DFT results

PBEsol gives SnSiO<sub>4</sub> (No. 65) a calculated E<sub>gap</sub> of 2.07 eV. GLLB-SC predicts that a Cd<sub>3</sub>S<sub>2</sub>Se(11-20) slab (No. 156) (8.5 Å film) has a calculated E<sub>gap</sub> of 2.88 eV.